First-principles data

CoGa4 in R-3m, (10-10) surface, no spin by r2SCAN (remark: perhaps lowered by a distortion) => surface energy 1.0 J/m2
NaBa4B3N6(100) surface in Im-3m by r2SCAN (remark: may be polar) => surface energy 1.2 J/m2
copper indium telluride(001) surface in P41212 by r2SCAN+rVV10 => surface energy 0.4 J/m2
KBaScMoO6(10-11) surface in P63mc by r2SCAN => surface energy 0.7 J/m2
MgGa2O4 in P4122, (110) surface by r2SCAN => surface energy 1.4 J/m2
NbVO5 in Pnma, (100) surface by r2SCAN => surface energy 0.5 J/m2
Pt8Ge(211) surface in I4/mmm by r2SCAN => surface energy 1.6 J/m2
MnFeAl4(110) surface in P4/mmm by r2SCAN => surface energy 1.5 J/m2
bismuth niobate(001) surface in P-1 by r2SCAN => surface energy 0.6 J/m2
Ta8C5(20-21) surface in P63mc by r2SCAN => surface energy 2.9 J/m2
In4GaAs5(10-11) surface in R3m by r2SCAN => surface energy 0.8 J/m2
Mo2Be3Si in P4332, (110) surface by r2SCAN => surface energy 2.6 J/m2